CH3OH on Ru(10-15) at an initial Cp coverage of 1.8 nm⁻², 1.69 nm² cell | optB88-vdW//rev-vdW-DF2 (remark: the same calculation in rev-vdW-DF2 missed its lab check on clean surfaces; the clean surface's cell may differ in width) | adsorption energy relative to that on the clean surface (positive = destabilized): 0.17 eV
otherwise H-passivated Si(110) surface, reaction F* + H* → HF(g) (recombinative desorption) at two top atoms that face each other across a trough (Si-F and Ge-H), 1.25 nm² cell | r2SCAN+rVV10 (remark: the saddle may be that of another motion) | ZPE correction to E_a: 0.00 eV
beta-Si3N4, Hg_Si, charge -1, spin 1/2, about Cs symmetry, nucleus: Hg with 4 N at 2.07 to 2.16 Å, part of the defect, 2.16 Å from the atom with the most spin | PBEsol on HSE06 geometries | site spin magnetisation (Voronoi-cell integration): 0.148 electrons
hydroxyl-covered β-Ga2O3(010) surface bearing 5.8 terminal and 5.8 bridging OH groups nm⁻², reaction O-H* + Ga(NMe2)3 → O-Ga(NMe2)2* + HNMe2 (first ligand exchange), 1.37 nm² cell | rev-vdW-DF2//r2SCAN+rVV10 (remark: not checked against measurements) | adsorption energy before reaction, E(adsorbed) − E(separated): -1.62 eV | reaction energy from separated reactants to separated products, best site found: -1.80 eV
clean Rh(111), C atom (bonded to H, 2 C and Ru; one of 4 alike) of intact adsorbed Ru(EtCp)2, coverage 1.01 per nm² | r2SCAN on r2SCAN+rVV10 geometries (remark: partly dissociated, with a bond stretched by over 18%) | Bader atomic charge q(C) in the electronic ground state: -0.08 e | atoms-in-molecules (AIM) charge on C with the core vacancy present and its charge counted: -1.23 e | gain in QTAIM electron population of the adsorbate due to the core hole (exaggerates the charge transfer): 0.86 | range (max − min) of C 1s shifts over like atoms in the initial-state approximation: 0.06 eV
atomic Cl adsorbed on Si-terminated Mo3Si(110) precovered with 3.7 N(CH3)2 per nm², 1.35 nm² cell | rev-vdW-DF2 (remark: the layer rearranges into a higher form than its reference, and a lower one may exist; the search may have missed a lower arrangement of the layer) | net adsorbate charge (Bader partitioning of the electron density): -0.63 e | work function change upon adsorption, ΔΦ: 0.27 eV | highest-frequency harmonic mode of the adsorbate: 229 cm^-1
barium and molybdenum co-doped ZrO2, antipolar orthorhombic phase (Pbca), at 3.12% and 3.12% of cation sites, respectively, stress-free, one quasi-random Zr30BaMoO64 cell | PBEsol (remark: not checked against measurements) | relative energy with respect to the ferroelectric Pca2_1 phase: -14.5 meV per formula unit
amorphous In-Zn oxide (In:Zn = 5:1), O atom (of a hydroxyl; neighbours In at 2.23 Å (which has 5 O), In at 2.23 Å (5 O), In at 2.27 Å (6 O); H at 0.988 Å; 0.99 Å from the defect) at interstitial H (charge +1; as a hydroxyl; nearest metals In at 2.6 Å, In at 2.8 Å, In at 2.9 Å, In at 2.9 Å and In at 3.1 Å) | HSE06 ΔSCF on r2SCAN geometries (remark: a learned potential made the glass; without the cell's charged background, about 0.2 eV higher per unit of positive charge) | O 1s core-level shift (CLS) from the mean O binding energy in the pristine film: 1.95 eV
gallium zinc oxide (amorphous, 5 Ga per 1 Zn), O atom (bonded to 3 Ga; 2.87 Å from the defect) at an O vacancy (charge +2; the missing O was bonded to 2 Ga and 1 Zn; nearest metals Ga at 2.0 Å, Ga at 2.1 Å, Zn at 2.5 Å, Ga at 3.6 Å and Zn at 3.7 Å) | LAK on r2SCAN geometries (remark: such values missed their lab check; a learned potential made the glass) | C_Q (e²qQ/h) of ¹⁷O: 4.37 MHz
Si, nearest-neighbor Au_Si–In_Si pair, charge -1, spin 1/2, about Cs symmetry, nucleus: Si with 3 Si at 2.32 to 2.36 Å and 1 Au at 2.38 Å, with the most spin, mean of 2 alike | HSE06 (remark: the isotropic part lacks core polarization) | smallest-magnitude principal value of the ²⁹Si hyperfine tensor: -75.5 MHz | intermediate-magnitude principal value of the ²⁹Si hyperfine tensor: -77.0 MHz | largest-magnitude principal value of the ²⁹Si hyperfine tensor: -144 MHz
reaction Mo(CH2CHCH2)Cp(CO)2* → MoCp(CO)2* + CH2CHCH2* on Mo(321) precovered with 10.8 NH per nm², 1.67 nm² cell | RPBE//rev-vdW-DF2 (remark: an adsorbed state may be short-lived; it may split as it lands; only an estimate, as no saddle converged; the reactant is unbound in this method, so this means little) | activation energy (E_a) relative to the adsorbed reactant state: 2.27 eV
first transition state in the aqueous cleavage of the Ge-Ge bond of Ge(OH)F2-GeH3 (a cluster model of germanium) by F⁻, 3 further explicit waters, etchant at 1 mol/L, associative path; at this point: Ge-F forms and Ge-O forms | B3LYP-D4/C-PCM | Ge–Ge distance to the leaving group: 2.437 angstrom | abs(ν_imag): 162 cm^-1
bare tetragonal W2N(001), of the β-Mo2N type, ordered monolayer of the thiol C18H38S (R-SH → RS* + ½ H2, R = octadecyl), 5.46 molecules per nm², 1 per cell | rev-vdW-DF2 (remark: not checked against measurements) | work function of the bare surface: 4.23 eV
quartz (SiO2) (P3221, no. 154), nearest-neighbor Ga_Si–Cu_i pair, in its lowest form at each charge | r2SCAN (remark: the supercell may bias an open shell's anisotropy; not checked against measurements) | formation energy shift per percent of tensile biaxial (001) strain, q = +1, at E_F = E_V: -91 meV/% | rate of change of the formation energy with uniaxial-stress tensile strain along [100], q = +1, Fermi energy at the valence band edge, lowest value over orientations: -84 meV/% | max ∂E_form/∂ε for [100] uniaxial stress, tension positive, maximum taken over orientations, charge state q = +1, ε_F = VBM: -13 meV/%
BP (F-43m, no. 216), mode I cleavage on (100), cut between atomic planes 1.13 Å apart, with P outermost on one side and B on the other | r2SCAN+rVV10 on r2SCAN geometries (remark: not checked against measurements) | rigid-block cohesive strength estimated at the separation of maximum traction in r2SCAN: 71.7 GPa
GaN(0001)-(2×2):H with N adatoms, reaction SiH2Cl2(g) + H* → SiH2Cl* + HCl(g) (exchange with a surface group; the molecule's Cl atom bonds to the surface group's H atom, and the rest of the molecule stays on the surface) at a surface N adatom, 1.05 nm² cell | HSE06-D3(BJ)//r2SCAN+rVV10 (remark: not checked against measurements; a higher saddle may lie on the way; the saddle covers only a later part of the step; the saddle may be that of another motion) | E_a (relative to the path's starting point): 2.54 eV | apparent barrier referenced to separated reactants: -0.73 eV | effective energy barrier including the desorption step (largest climb from any state to any later state): 2.98 eV
a-In–Ga–Zn–O with cation ratio In:Ga:Zn = 1:3:6, O atom (bonded to 3 Ga; 3.63 Å from the defect) at an O vacancy holding one H (charge -1; as H on metal; the missing O was bonded to 1 In, 1 Ga and 2 Zn; nearest metals Zn at 1.6 Å, Zn at 1.8 Å, Ga at 2.2 Å, In at 2.3 Å and Zn at 2.6 Å) | LAK on r2SCAN geometries (remark: such values missed their lab check; a learned potential made the glass; it may ionize in a larger cell; metals trap two of the electrons, and in HSE06 such forms are almost never as stable as charge +1) | C_Q (e²qQ/h) of ¹⁷O: 4.49 MHz
a-In–Ga–Zn–O with cation ratio In:Ga:Zn = 1:2:1, Ga atom (bonded to 4 O; 3.78 Å from the defect) at an O vacancy holding one H (charge +1; as H on metal; the missing O was bonded to 2 In, 1 Ga and 1 Zn; nearest metals Zn at 2.0 Å, In at 2.2 Å, In at 2.3 Å, Ga at 2.5 Å and In at 3.3 Å) | r2SCAN (remark: such values missed their lab check; a learned potential made the glass) | ⁷¹Ga C_Q: 13.6 MHz | EFG tensor asymmetry: 0.57
polar orthorhombic (Pca21) Hf0.5Zr0.5O2 with N on 3.12% of the anion sites and compensating vacancies on 1.56% of the O sites, clamped to the polar phase's (111) plane at -2% biaxial strain, in its own lowest orientation, one quasi-random Hf16Zr16O61N2 cell | r2SCAN+rVV10 | effective coordination number of N: 3.9 | average bond length of N: 2.123 angstrom
H-decorated V_N near the interface between Al2SiO5 and GaN(0001), 1.5 Å into the GaN from interface 1, the Ga face, (0001), of GaN against Al2SiO5 | HISS (remark: one site in one model; the defect moves or rebonds away from this site; the passivant doesn't stay bonded at the defect; not checked against measurements) | energy required to remove the H atom to a free neutral atom at fixed defect charge +1: 1.25 eV
indium zinc oxide (amorphous, 1 In per 5 Zn), O atom (bonded to 1 In and 3 Zn; to 2 In and 3 Zn without the defect; 2.66 Å from the defect) at an O vacancy holding one H (charge +1; as H on metal; the missing O was bonded to 4 Zn; nearest metals Zn at 1.9 Å, Zn at 1.9 Å, Zn at 2.1 Å, Zn at 2.6 Å and Zn at 3.2 Å) | r2SCAN (remark: not checked against measurements; a learned potential made the glass; without the cell's charged background, about 0.2 eV higher per unit of positive charge; with the core hole its sign may differ) | initial-state O 1s binding energy relative to the average for oxygen in the defect-free film: 0.21 eV | defect-induced initial-state shift in the O 1s binding energy of the same atom: 0.17 eV
tetragonal (P4mm) PbZr0.5Ti0.5O3(001) sandwiched between short-circuited Au(001) electrodes, 17 cation planes thick, ending in (Zr,Ti)O2, ordered alloy, fcc Au strained to fit the film, abrupt single-domain model | PBEsol with a finer k-mesh on r2SCAN+rVV10 geometries (remark: the same calculation in HSE06 missed its lab check; sensitive to the k-mesh) | electron SBH at the interface on the tail side of the polarization vector: 1.54 eV | n-type SBH (polarization into the interface): 0.44 eV | hole barrier height for polarization directed away from the interface: 0.87 eV | hole injection barrier at the electrode to which the polarization points: 1.97 eV
Mo atom dissolved interstitially in amorphous Al3O3N, charge +4, Fermi level at mid-gap, mean over cells' lowest sites | PBEsol on r2SCAN geometries (remark: not checked against measurements; a learned potential made the glass; the glass settled further in some cells) | dissolution energy relative to bulk Mo: 4.86 eV | solution energy relative to a free Mo atom: -2.26 eV
clean Si-Co-Si trilayer-terminated CoSi2(111), O atom (in O3Ru; bonded to Ru, and to Si of the surface; O-Ru 2.01 Å, O-surface Si 1.62 Å) of reacted RuO4 (split into O3Ru (on Co and Si) and O (on Co and Si)), coverage 0.91 per nm² | PBEsol ΔSCF on r2SCAN+rVV10 geometries (remark: its lab check passed, but had no case like this; other products may be lower) | binding energy of the O 1s photoemission line (zero at the Fermi level, calibrated using one measured line): 529.53 eV
HfSiO4 (I41/amd, no. 141), nearest-neighbor La_Hf–Y_Hf pair, charge 0, spin 1, about C1 symmetry, nucleus: La with 8 O at 2.29 to 2.48 Å, part of the defect, 4.84 Å from the atom with the most spin | PBEsol on HSE06 geometries (remark: the defect's images may have set the spin's place) | site spin magnetisation (Voronoi-cell integration): 0.025 electrons
substitutional nitrogen (N_O) with additional hydrogen near the a-HfO2/a-In2O3 heterointerface, 0.6 Å into the amorphous In2O3 from interface 1 | HSE06 (remark: one site in one model; includes a wider rearrangement of the stack; not checked against measurements) | energy required to remove the H atom to a free neutral atom at fixed defect charge +2: 3.49 eV
single As vacancy near where HfO2 meets the Ga-terminated (001) face of GaAs, 7.6 Å into the GaAs from interface 1, the upper cation-terminated (001) face of GaAs against HfO2, at a site bonded to 4 Ga | HSE06 (remark: one site in one model) | total spin magnetisation in charge state 0: 1 μB | nearest Ga–Ga spacing across the vacancy for q = 0: 2.79 angstrom | largest local magnetic moment by Hirshfeld analysis, on Ga, charge state 0: 0.33 μB
HI on Al/Cu-terminated η2-CuAl(001) (axis setting b < c < a) | rev-vdW-DF2 (remark: this method missed its lab check on binding energies; some starts fell apart, so it may be short-lived) | harmonic Gibbs free energy of adsorption at 10 Pa and 200 °C: 0.66 eV | harmonic Gibbs free energy of adsorption at 10 Pa and 300 °C: 0.87 eV | harmonic Gibbs free energy of adsorption at 10 Pa and 400 °C: 1.08 eV
nickel silicide NiSi (Pnma, no. 62), vacancy-mediated migration of Sb, on Si's site, paired with a vacancy of Si, axes b < a < c | PBEsol on r2SCAN geometries (remark: not checked against measurements; an upper bound; activation energies built on it missed their lab check) | E_m along [010]: 1.61 eV | upper bound on the migration barrier for three-dimensional diffusion: 1.92 eV | highest transition-state energy among the impurity hops, referenced to the ground-state impurity–vacancy complex: 0.80 eV
amorphous InGaZnO4 (cooled at 3 K/ps), In atom (neighbours O at 2.08, 2.12, 2.13, 2.15, 2.22 and 2.25 Å; nearest metal Ga at 2.93 Å; 6.33 Å from the defect) at an O vacancy holding one H (charge 0; as H on metal; the missing O was bonded to 1 In and 2 Ga; nearest metals Ga at 1.8 Å, Ga at 2.2 Å, In at 2.4 Å, In at 3.2 Å and In at 3.7 Å) | LAK on r2SCAN geometries (remark: a learned potential made the glass; it may ionize in a larger cell; this form is never the stable one in HSE06) | site-projected s spin magnetisation (PAW sphere): 0.004 electrons | p component of the local spin magnetization in the PAW sphere: 0.001 electrons | d contribution to the atomic spin moment inside the PAW sphere: 0.000 electrons
the gas-phase dissociative electron attachment e⁻ + CoCp(CO)(NCMe) → Co(CO)(NCMe) + Cp⁻, NCMe: acetonitrile | ωB97M-V//ωB97X-D3(BJ) (remark: not checked against measurements; a ground state's spin is unsure) | E_th (thermochemical, 0 K): 0.92 eV
Cu (Fm-3m), Br trapped at a vacancy, Br next to 12 Cu | r2SCAN+rVV10 on rescaled r2SCAN geometries (remark: not checked against measurements; the small cell strains the interstitial, raising its energy) | binding energy of interstitial bromine to the vacancy excluding ZPE (positive for attraction): 4.73 eV | Br–vacancy binding energy (relative to interstitial Br, positive for attraction, with r2SCAN ZPE correction): 4.75 eV